wurtzite-derived Mg2SbN3 (space group Cmc2_1) / rev-vdW-DF2 / formation energy: -0.40 eV atom⁻¹